Computed values

- β-N4Si3 [P63/m], Fe on the Si site, charge -1, spin 5/2, about Cs symmetry, nucleus: N with 2 Si at 1.69 Å and 1 Fe at 1.90 Å, 1.9 Å from the atom with the most spin: PBEsol on HSE06 geometries ¹⁴N Fermi contact hyperfine constant 5.11 MHz, b(¹⁴N) in A∥ = a + 2b -0.96 MHz, e²Qq/h (¹⁴N) -1.12 MHz, integrated spin magnetization in the atom's Voronoi volume 0.220 electrons